PBEsol gives Ru₃Sc₅ in P6₃/mcm a formation enthalpy of -0.41 eV/atom.